Calculations on LiPtH (No. 123) with DFT-r2SCAN yield a volume of 10.2 Å³ per atom.
With DFT-PBEsol, we obtain for Mo3IrAgAl3 (No. 156) a shear modulus (Hill average) of 57.66 GPa, a Young's modulus (Hill average) of 154.9 GPa, an elastic constant C11 of 269.2 GPa, an elastic constant C12 of 124.7 GPa, an elastic constant C13 of 101.6 GPa and an elastic constant C33 of 291.0 GPa.
With DFT-PBEsol, we obtain for In3Ga2AsBi4 (No. 44) (fixed In3Ga2AsSb4 cell) a density of states within about 0.2 eV of the Fermi level of 0.079 states/eV per atom.
With SevenNet-0 (machine-learned potential), we obtain for SrSn2 (No. 141) (remark: without LO-TO splitting) a highest zone-center phonon of 149 cm⁻¹.
Calculations on ordered Hf0.75Zr0.25O2 (No. 115) ((100) biaxial strain, ε = -0.75%) with PET-MAD-S 1.6+D3(BJ) (machine-learned potential) yield an energy relative to the unstrained cell of 1.193 meV/atom and a mean in-plane stress, positive in tension of -2.406 GPa.
With DFT-HSE06, we obtain for AgMn2GaTe4 (No. 121) (remark: not the ground state) a largest spin moment on one atom of 4.658 μB.
With DFT-PBEsol, we obtain for Y2PS (No. 12) a volume of 21.2 Å³ per atom.
Calculations on Pt2CuAl (No. 139) with PET-MAD-S 1.6 (machine-learned potential) yield a lowest optical phonon at the zone centre (negative if imaginary) of 84.33 cm⁻¹.